Simulation summary

Compound; Symmetry; System; observed; Functional; Remark; Result
tetragonal WRuNi2 (100); I4/mmm, No. 139; 5.4 Å slab; -; r²SCAN; -; surface formation energy 3.12 J/m^2
monoclinic In3Se4 (110); C2/m, No. 12; 11.4 Å slab; -; r²SCAN; -; "average distance from each atom to its closest neighbor 2.667 angstrom; slab thickness d between the centres of the outermost atoms 10.52 angstrom; closest atom–atom distance 2.605 angstrom"
trigonal BaYPt2P2; P-3m1, No. 164; -; -; MACE-MPA-0 (machine-learned potential); -; lowest optical-branch frequency at the BZ center (negative for an imaginary mode) 58.65 1/cm
orthorhombic WTi2VO8 (100); Cmmm, No. 65; 9.8 Å slab; -; r2SCAN+D3(BJ); not the ground state; E_vac − E_VBM 5.18 eV
Ti6GaC; R-3; -; -; LDA; doubtful: it includes the strain energy of another functional's geometry; E_f -0.36 eV/atom
tetragonal Co3AgCu3; I4mm, No. 107; Li_Cu (next to 4 Co and 8 Cu), substitution level 1/15; -; PBEsol; -; "average DOS within approximately ±0.4 eV of the Fermi level 0.799 states/eV per atom; spin polarization near the Fermi level -58.02 %; total spin moment per cell 24.02 μ_B; highest spin moment of any atom 1.669 μ_B"
MgSiO3 post-perovskite; Cmcm; Se substituting for Si, 16.7% Se; undoped MgSiO3 (enstatite, Pbca): band gap = 8.8 eV (300 K, normal-incidence specular reflectance); DD-r2SCANH; -; "theoretical max. energy gap near EF 5.388 eV; theoretical occupied-unoccupied gap 5.388 eV"
monoclinic Ca2Pt2In; C2/c, No. 15; -; -; PBEsol; -; Debye temperature derived from elastic moduli 226.2 K
tetragonal MoPd6Zn; P4/mmm, No. 123; W_Mo, substitution level 1/4; -; r2SCAN+rVV10+SOC; -; average DOS within approximately ±0.4 eV of the Fermi level 0.531 states/eV per atom
monoclinic Mg4NiO5; C2/m, No. 12; -; -; r²SCAN; -; highest spin moment of any atom 1.665 μ_B
orthorhombic SnGe2Si7; Imm2, No. 44; -; -; r2SCAN50; -; "theoretical max. energy gap near EF 2.819 eV; theoretical occupied-unoccupied gap 2.819 eV"
orthorhombic NaHF2 (sodium acid fluoride); Pnnm, No. 58; V_F^{0}, 32-atom supercell, elemental reference states; -; SevenNet-0 (machine-learned potential); -; E_f 5.11 eV